bare Cu(111), reaction [C6H6N]* + AlCl3 → Cl* + [C6H6N]AlCl2 at a full inhibitor layer of aniline (bound by aniline → C6H6N* + ½ H2; 5.4 per nm²), less one molecule per cell,, 1.48 nm² cell
functional: r2SCAN+rVV10
Bader net atomic charge of the reacting Cu at the saddle point: 0.10 e
Bader net atomic charge of the reacting N at the saddle point: -1.22 e
Bader net atomic charge of the reacting Al at the saddle point: 2.44 e
Bader net atomic charge of the reacting Cl at the saddle point: -0.78 e